DFT results

## SrPtAuAl2 (space group No. 129)
DFT (r2SCAN) results
remark: metallic, and in good metals electrons carry most of the heat
bulk over shear modulus: 4.00
longitudinal sound speed: 3.82 km/s
transverse sound speed: 1.65 km/s
mean sound speed: 1.87 km/s
Debye temperature: 203 K
minimum lattice thermal conductivity: 0.53 W/(m K)

## Y7Pd2Se2 (space group No. 44)
DFT (r2SCAN) results
remark: metallic, and in good metals electrons carry most of the heat
bulk over shear modulus: 2.09
longitudinal sound speed: 4.21 km/s
transverse sound speed: 2.28 km/s
mean sound speed: 2.54 km/s
Debye temperature: 256 K
minimum lattice thermal conductivity: 0.56 W/(m K)